Simulation summary

r²SCAN gives monoclinic ScOF (P2$_{1}$/c) (+2% biaxial strain in the (001) plane) an effective mass of electrons of 2.72 m_e. MS2 gives monoclinic SnWO$_{5}$ (tin tungsten oxide) (C2) (+1% uniaxial strain along [010]) a directionally averaged hole effective mass (harmonic mean) of 3.051 m_e. LDA predicts that monoclinic TaSe$_{2}$ (tantalum selenide) (P2$_{1}$/c) (remark: doubtful: it includes the strain energy of another functional's geometry) has a heat of formation of -0.6 eV/atom. evGW0@PBEsol predicts that Ag4Cl2IBr (Aem2) has a calculated energy gap of 2.0 eV. HSE06 gives cubic VPtPdCu intermetallic (F$\bar{4}$3m) a calculated energy gap of 0.0 eV. MACE-MPA-0 (machine-learned potential) gives orthorhombic MnCoNi$_{14}$ intermetallic (Amm2) a softest optical mode frequency at q = 0 (negative if unstable) of 97.17 cm^-1. r²SCAN gives monoclinic Al$_{5}$N$_{3}$As$_{2}$ (C2) an average volume per atom of 14 Å3/atom. PET-OMat-S (machine-learned potential) gives cubic PdP$_{2}$ (palladium phosphide) (Pa$\bar{3}$) an average volume per atom of 16 Å3/atom.